tetragonal Fe2Pt3Au (P4/mmm) by r2SCAN -> Re εr at 633 nm wavelength -6.7, optical dielectric constant (imaginary part, 633 nm) 27